ZnNi9O4(OH)8F4 (P2/m) by r2SCAN+U -> shear modulus 46 GPa, Young's modulus 119 GPa
Cd2ZnSe3 (Pnma) by r2SCAN+rVV10 -> shear modulus 16 GPa, Young's modulus 43 GPa
Ba4PtCu3 (Amm2) by DFT (r2SCAN) -> net magnetic moment 0.0 μB per atom
Cu2HgSiSe3S (Cm) by r2SCAN+rVV10 -> density 6.08 g/cm³, energy above competing phases 11 meV/atom, cohesive energy 3.50 eV/atom